Computed values

Ba2CuO2F2 [I4/mmm], +1.8% shear strain between [110] and [001] by optB88-vdW → density of states within about 0.2 eV of the Fermi energy 0.107 states/eV per atom
tetragonal Al2SiTe [I-42d] by TM → volume 25.9 A^3/atom
trigonal Al3BN2P2 [P3m1] by HSE06 hybrid DFT → elastic stiffness constant C33 350.3 GPa, elastic stiffness constant C44 63.77 GPa, Voigt-Reuss-Hill Poisson ratio ν_VRH 0.248, empirical-model Hv 13.46 GPa, longitudinal wave velocity of the polycrystalline aggregate 9.602 km s⁻¹, transverse sound velocity vt of the polycrystalline aggregate 5.555 km s⁻¹
trigonal Nb2TaZrN4 [P3m1] by HSE06 hybrid DFT → density of states within about 0.2 eV of the Fermi energy 0.155 states/eV per atom